Simulation summary

Formula & Space group & System & Functional & Remark & Result \\
\hline
B-Nb2O5 & C2/c & Bi on Nb's site & HSE06 & - & distance from the Bi atom to its nearest neighbour, O (charge +1) 2.02 Å; displacement of the Bi atom from the lattice site (charge +1) 0.20 Å; distance from the Bi atom to its nearest neighbour, O (charge 0) 1.99 Å; displacement of the Bi atom from the lattice site (charge 0) 0.09 Å; distance from the Bi atom to its nearest neighbour, O (charge -2) 2.12 Å; displacement of the Bi atom from the lattice site (charge -2) 0.11 Å \\
tetragonal perovskite TiBaO₃ & - & Bi_Ba center & DD-RSH-CAM & the perfect host is probably unstable at 0 K & distance from the Bi atom to its nearest neighbour, O (charge +1) 2.22 Å; displacement of the Bi atom from the lattice site (charge +1) 0.61 Å \\